[r²SCAN+rVV10] amorphous Si3N4 with 4.3 NH2 and 4.3 NH per nm², reaction N-H* + Y(MeCp)3 → N-Y(MeCp)2* + MeCpH (Y(MeCp)3 = tris(methylcyclopentadienyl)yttrium), 1.16 nm² cell (remark: its edge-sharing tetrahedra may be unusually reactive; one patch of a glass that a learned potential made; the reference surface relaxed to a lower form; the slab has a lower form): final-state (FS) bond length of the new Y–N bond = 2.22 angstrom